Simulation summary

formula  space group  theory  result
PrHBr2  R3m  r2SCAN+rVV10  hole mass (in the ab plane) 1.3 m_e; hole mass (along c) 1.2 m_e
AuLaOS  No. 67  r²SCAN  hole mass (along a) 0.22 m_e; hole mass (along b) 0.34 m_e; hole mass (along c) 1.9 m_e
(H3O)Ga(H5O2)F5·2H2O  No. 7  r2SCAN+rVV10  hole mass (at 2° from c) 3.4 m_e; hole mass (at 2° from the normal to the bc plane) 16 m_e; hole mass (along b) 29 m_e
GdGe3H2K3O10  No. 62  r²SCAN  hole mass (along a) 1.0 m_e; hole mass (along c) 18 m_e
CaBe2(PO4)2  P21/c  r²SCAN  hole mass (at 16° from [10−1]) 7.4 m_e; hole mass (along b) 13 m_e; hole mass (at 20° from [101]) 17 m_e
AgCl4Y  No. 10  r2SCAN+rVV10  hole mass (along b) 1.3 m_e; hole mass (at 2° from c) 4.8 m_e
CrO3V  No. 1  r2SCAN+U  hole mass (at 11° from b) 4.7 m_e; hole mass (at 14° from the normal to the bc plane) 9.9 m_e
C9H12N2O4  No. 9  r2SCAN+rVV10  hole mass (at 2° from c) 7.2 m_e; hole mass (at 2° from the normal to the bc plane) 19 m_e; hole mass (along b) 24 m_e